Computed values

1. rock-salt yttrium(III) nitride: PBEsol+SOC (remark: doubtful: it includes the strain energy of another functional's geometry) formation energy -1.9 eV/atom [expt.: formation enthalpy -301 kJ/mol (298 K)]
2. bismuth tantalum selenide BiTaSe4 in Cmmm: PBE formation energy -0.4 eV/atom
3. iron cobalt boride FeCoB2 in P2_1/m: PBEsol (remark: doubtful: it includes the strain energy of another functional's geometry) formation energy -0.4 eV/atom
4. Cs3CoF6 in Fm-3m: r2SCAN+rVV10 (remark: not the ground state) formation energy -2.7 eV/atom
5. TaMo3CN in Cm: PET-OMat-S (machine-learned potential) formation energy -0.3 eV/atom
6. tungsten rhenium telluride WReTe4 in P-6m2: PBE (remark: doubtful: it includes the strain energy of another functional's geometry) formation energy 0.1 eV/atom
7. SnMgSTe in Pmn2_1: LDA formation energy -0.8 eV/atom
8. BaSrHfTiO6 in Pmm2: PBEsol formation energy -3.3 eV/atom
9. Mg-Tb-Co compound Mg2TbCo9 in P6_3/mmc: PBE formation energy -0.1 eV/atom
10. GaAl4P5 in R3m: LDA formation energy -0.6 eV/atom
11. magnesium zinc oxide MgZnO2 in P3m1, ordered, space group P3m1, 17% unlike pairs: PBEsol formation energy -2.1 eV/atom
12. Hg2CrO4 in C2/c: r2SCAN+rVV10 formation energy -1.2 eV/atom
13. NbSeTe in P-3m1: r2SCAN (remark: doubtful: it includes the strain energy of another functional's geometry) formation energy -0.7 eV/atom
14. Ni4GeSi in P-6m2: PBE formation energy -0.4 eV/atom
15. SnGeSi4O12 in C2: SevenNet-0 (machine-learned potential) formation energy -2.4 eV/atom
16. cubic BaPbO3 in Pm-3m: PBE (remark: doubtful: it includes the strain energy of another functional's geometry) formation energy -1.7 eV/atom
17. silver potassium indium fluoride Ag2KInF6 in Fm-3m: PBEsol formation energy -1.7 eV/atom
18. HfSn2SiO8 in Pmmm: SevenNet-l3i5 (machine-learned potential) formation energy -2.2 eV/atom
19. titanium chromium phosphide TiCrP in P-62m: LAK (remark: doubtful: it includes the strain energy of another functional's geometry) formation energy -0.8 eV/atom
20. Re3Mn3In2C2 in P4mm: r2SCAN (remark: not the ground state; doubtful: it includes the strain energy of another functional's geometry) formation energy 0.2 eV/atom
21. lead platinum sulfide PbPt3S4 in Pmmm: MS2 (remark: doubtful: it includes the strain energy of another functional's geometry) formation energy -0.2 eV/atom
22. Ca-La-Sc compound CaLa2Sc in P-3m1: PET-OMAD-S (machine-learned potential) formation energy 0.1 eV/atom
23. TaNbAs2 in R-3m: PBEsol formation energy -0.2 eV/atom
24. Al6N5As in Cm: PBE formation energy -1.0 eV/atom